I2Cl in C2; r2SCAN; r2SCAN gap without the coupling 1.58 eV
RbKCu4P2 in I-4m2; r2SCAN; r2SCAN gap without the coupling 0.84 eV
Mg2Rb2SeS2 in C2/m; r2SCAN; r2SCAN gap without the coupling 2.23 eV
C28H16Cd2N4O8 in P-1; r2SCAN; r2SCAN gap without the coupling 2.82 eV
thallium bismuth chromium oxide TlBiCr2O8 in P-3; r2SCAN; r2SCAN gap without the coupling 2.23 eV
lutetium yttrium oxide Lu3Y13O24 in P1; r2SCAN; r2SCAN gap without the coupling 4.42 eV
yttrium silver selenide YAg3Se3 in P-31m; r2SCAN; r2SCAN gap without the coupling 1.07 eV
K3Ca2BiO6 in C2/m; r2SCAN; r2SCAN gap without the coupling 2.32 eV